Calculated properties

VSnO$_4$ (110) in I4$_1$md, No. 109, slab thickness = 9.2 Å; HSE06 hybrid DFT; net magnetization 0.17 μ_B/atom
Sr$_3$Al$_2$Hf$_3$O$_{12}$ in R3, No. 146; HSE06 hybrid DFT; calculated maximum gap around the Fermi energy 5.815 eV; calculated E$_{LUMO}$ − E$_{HOMO}$ 5.815 eV